DFT results

GaSF (#160), ultrathin sheet, 1L by r2SCAN+D3(BJ) (remark: doubtful) -> electron affinity (EA) 3.25 eV
Ni-In-Au-Ag compound Ni2In3Au5Ag2 (#44) by GGA-PBEsol -> electronic DOS in a window of about ±0.4 eV centered on the Fermi energy 0.435 states/eV per atom
magnesium zinc oxide (MgZn2O3) (#6), Al_Zn (site 4 of 4), site fraction 1/16 by HSE06 hybrid DFT (remark: doubtful: it includes the strain energy of another functional's geometry) -> ΔE_sub -2.41 eV
tantalum tungsten molybdenum selenide (Ta2WMoSe8) (#187), V_Ta^×, calculated in a cell of 36 atoms by rVV10 -> electronic DOS in a window of about ±0.4 eV centered on the Fermi energy 0.393 states/eV per atom
LaZn2In (Pmma), Ge substituting for In, 1 in 8 by r2SCAN meta-GGA -> unit-cell edge length a 5.366 Å, unit-cell parameter b 4.244 Å, cell parameter along the c axis 7.754 Å, average distance from the impurity site to the 4 nearest atoms 2.739 Å, per-atom volume change ΔV/V_0 -0.998 %
Pt-Ni-Cu compound PtNiCu2 (#119), Co_Cu (site 1 of 2), dopant: Co, 10% by GGA-PBEsol (remark: doubtful: the average over energy may be far from the value at the Fermi level itself, and can even change the other way) -> electronic DOS in a window of about ±0.4 eV centered on the Fermi energy 1.063 states/eV per atom
Sc-Rh-Pd-Zn compound Sc4Rh2PdZn (#166), Ta_Sc (next to 1 Pd, 4 Rh and 3 Zn), site fraction 1/16 by r2SCAN meta-GGA -> electronic DOS in a window of about ±0.4 eV centered on the Fermi energy 0.593 states/eV per atom
La6PS5 (C2/m) by N12 -> electronic DOS in a window of about ±0.4 eV centered on the Fermi energy 0.714 states/eV per atom
cesium rubidium scandium sulfide (Cs3RbSc4S8) (#160) by SG4 (remark: doubtful: it includes the strain energy of another functional's geometry) -> ΔE_mix vs. R3m CsScS2 and R3m RbScS2 3.028 meV atom⁻¹
Co-Cu-Al compound CoCuAl (#107) by HSE06 hybrid DFT -> electronic DOS in a window of about ±0.4 eV centered on the Fermi energy 0.286 states/eV per atom
palladium tin antimonide (Pd8SnSb2) (#12) by r2SCAN meta-GGA -> E_form -0.45 eV atom⁻¹
zirconium indium telluride (ZrInTe) (#129), I_Te, site fraction 1/8 by PET-OMAD-S (machine-learned potential) -> ΔE_sub 0.40 eV
Ni2CuBi4 (P21/m), Ag substituting for Cu, 1 in 4 by HSE06 hybrid DFT -> electronic DOS in a window of about ±0.4 eV centered on the Fermi energy 0.288 states/eV per atom
lead cadmium tin telluride (Pb3CdSnTe5) (#8), (010) face, slab thickness = 4.5 Å by HSE06 hybrid DFT -> calculated E_g (direct) 1.776 eV
TiBrI2 (#38) by r2SCAN+D3(BJ) -> unit-cell edge length a 6.274 Å, unit-cell parameter b 12.04 Å, cell parameter along the c axis 7.111 Å
tantalum palladium nickel telluride (TaPdNiTe3) (#11) by r2SCAN+D3(BJ) -> electronic DOS in a window of about ±0.4 eV centered on the Fermi energy 0.443 states/eV per atom
barium oxide (Ba5O4) (#87), (100) face, slab thickness = 8.7 Å by AM05 -> E_surf 0.59 J/m^2
MgAg2SiTe3S (Cm) by r2SCAN meta-GGA -> CBM effective mass 0.17 m0
ZnSnS3 (R-3) by r2SCAN+D3(BJ) -> E_form -0.65 eV atom⁻¹
scandium gallium oxide (Sc3GaO) (#63), (110) face, slab thickness = 9.5 Å by r2SCAN meta-GGA -> average nearest-neighbor distance ⟨d_NN⟩ 2.293 Å, vertical distance between the film's topmost and bottommost nuclei 8.566 Å, minimum atomic pair distance r_min 2.083 Å
Ba-Sc-Pt compound BaSc2Pt2 (#139), Sc_Pt^×, calculated in a cell of 25 atoms by GGA-PBEsol -> electronic DOS in a window of about ±0.4 eV centered on the Fermi energy 0.937 states/eV per atom
Ca2Au2AsSb (#156), V_Sb^×, calculated in a cell of 24 atoms by HSE06 hybrid DFT -> electronic DOS in a window of about ±0.4 eV centered on the Fermi energy 0.079 states/eV per atom
Sc5SbTe4 (#87), C_i^×, calculated in a cell of 30 atoms by r2SCAN meta-GGA -> maximum host-atom displacement 0.569 Å
Ca4SiGeO8 (#65) by revTPSS (remark: doubtful: it includes the strain energy of another functional's geometry) -> ΔE_mix vs. I4/mmm Ca2SiO4 and I4/mmm Ca2GeO4 0.629 meV atom⁻¹
MgHg2ZnTe4 (R3m), (11-20) surface, 6.8 Å film by vdW-DF-cx -> VBM depth below vacuum 5.20 eV
Ta-Al compound Ta5Al (#10) by r2SCAN meta-GGA -> mean atomic volume 17.7 Å³/atom
magnesium silver indium sulfide (Mg2AgInS4) (#121) by PET-OMat-S (machine-learned potential) -> E_form -0.93 eV atom⁻¹
strontium bismuth hafnium oxide (SrBi2HfO6) (#146), O_i^×, 30-atom supercell, referenced to the pure elements by GGA-PBEsol -> formation energy E_f 0.47 eV
barium magnesium copper arsenide (BaMgCuAs2) (#119) by WC -> electronic DOS in a window of about ±0.2 eV centered on the Fermi energy 0.478 states/eV per atom
Ni-Sn compound NiSn4 (#68) by BEEF-vdW -> mean atomic volume 24.1 Å³/atom
monoclinic ZrO2, Ca_Zr, site fraction 1/8 by r2SCAN meta-GGA -> total spin magnetic moment of the cell 2 Bohr magnetons, largest local magnetic moment (spin contribution) 0.596 Bohr magnetons
Ag-Au-In compound AgAuIn4 (#97) by DFT-LDA (remark: doubtful) -> electronic DOS in a window of about ±0.4 eV centered on the Fermi energy 0.329 states/eV per atom